First-principles data

slab of Si(110) whose top-layer atoms are each capped with one H, etch step (*Si)(*SiH)2SiH + Cl2(g) → (*Si)(*SiH)2SiCl + HCl(g) (Cl2 replacing H), simulation box with 1.25 nm² in-plane area by HSE06-D3(BJ)//r2SCAN+rVV10 (remark: its k-points omit Γ, so the gap may be too wide) => calculated electronic band gap of the thin slab prior to the step, with surface states included 2.51 eV, vacuum-aligned HOMO level of the starting slab -5.55 eV, vacuum-referenced lowest unoccupied eigenvalue of the slab prior to the step -3.04 eV, calculated thin-slab band gap including surface states after the reaction step and removal of any gaseous product 2.51 eV, slab HOMO energy vs. vacuum after reaction, with any gas-phase product removed -5.72 eV, position of the slab's lowest empty electronic level after the step and loss of any gaseous product (vacuum level set to zero) -3.20 eV
β-Si3N4(10-10) with surface group densities of 4.5 nm⁻² for NH2 and 4.5 nm⁻² for NH, etch step (*N)3Si(NH2) + HF(g) → (*N)3SiF + NH3(g) (HF replacing NH2), simulation box with 1.32 nm² in-plane area by r2SCAN+rVV10 (remark: the saddle covers only a later part of the step) => calculated band gap of the thin slab at the transition state, including surface states 3.83 eV
non-crystalline SiO2 with free OH at an areal density of 1.4 nm⁻², etch step (*O)3Si(OH) + HF(g) + HF(g) → (*O)3SiF + HF(g) + H2O(g) (HF replacing OH, with a second HF as the proton's relay), surface Si with pre-reaction bonds to O of 1.62, 1.63, 1.65 and 1.66 Å, of which the 1.62 Å one breaks, lateral cell area 1.45 nm² by HSE06-D3(BJ)//r2SCAN+rVV10 (remark: one patch of a glass that a learned potential made; one site of one small amorphous model; the surface is metastable, as it has a lower form) => calculated electronic band gap of the thin slab prior to the step, with surface states included 6.89 eV, vacuum-aligned HOMO level of the starting slab -8.95 eV, vacuum-referenced lowest unoccupied eigenvalue of the slab prior to the step -2.05 eV, calculated thin-slab band gap including surface states after the reaction step and removal of any gaseous product 6.88 eV, slab HOMO energy vs. vacuum after reaction, with any gas-phase product removed -9.01 eV, position of the slab's lowest empty electronic level after the step and loss of any gaseous product (vacuum level set to zero) -2.13 eV